Simulation summary

Compound  Symmetry  Method  Result  measured
LiCuMnS2  Fdd2  r²SCAN  max. AM spin splitting 0.36 eV; mean altermagnetic spin-splitting energy ⟨ΔE⟩ 0.080 eV  -
CrNbTcO6  P42nm  r2SCAN+U  maximum atomic magnetic moment μ_max 2.40 μB; J_s 0.00 T; energy advantage of parallel spin alignment over the best alternative arrangement -27 meV per magnetic atom  -
CoMn2F6  C2/c  r2SCAN+U  density 4.40 g cm⁻³  -
Cs2NaLiF4  C2  r²SCAN  net magnetic moment μ 0.0 Bohr magnetons per atom  -
silver(I) oxide  Pmmm  PBE  density 8.56 g cm⁻³; decomposition energy ΔE_d (compound minus competing phases) 101 meV atom⁻¹; E_coh per atom 2.71 eV atom⁻¹; Fermi-level density of states 0.27 per eV per atom  Ag2O (Pn-3m): density 7.14 g/cm³ (298 K), cohesive energy 2.92 eV per atom (heats of formation)
CuMoTe2Cl  P-3m1  r2SCAN+rVV10  calculated electronic band gap 0.9 eV  -
PbZr(BO3)2  R32  r²SCAN  calculated lowest direct bandgap 4.28 eV  -
Na5Mn24O48  P4/m  r2SCAN+U  enthalpy of formation -1.9 eV atom⁻¹  -
LiBa4Sb3O12  Im-3m  PBE  net magnetic moment μ 0.0 Bohr magnetons per atom  -
nickel manganite  Cmc21  r2SCAN+U  enthalpy of formation -1.7 eV atom⁻¹  -
Be2MnO4  C2/m  r2SCAN+U  bulk elastic modulus 188 GPa  -
K2ReMnH6  Fm-3m  r²SCAN  atomic volume 12 Å3/atom  -